First-principles data

Task: estimate the HSE06 on r2SCAN geometries result for an O atom (bonded to 1 In, 1 Ga and 1 Zn; to 1 In, 1 Ga and 2 Zn without the defect; 3.37 Å from the defect) at interstitial H (charge -1; as a hydroxyl; nearest metals Ga at 2.5 Å, In at 2.6 Å, In at 2.9 Å, Ga at 2.9 Å and In at 3.0 Å) in amorphous InGaZnO4 of low density (5.24 g/cm³) (remark: such values missed their lab check; a learned potential made the glass; metals trap two of the electrons, and in HSE06 such forms are almost never as stable as charge +1; includes a lasting rearrangement of the glass).
Answer: nuclear quadrupole coupling constant C_Q of ¹⁷O 4.22 MHz